RbTl2PuF6 [P21/c] / r²SCAN / average electron effective mass 1.30 mₑ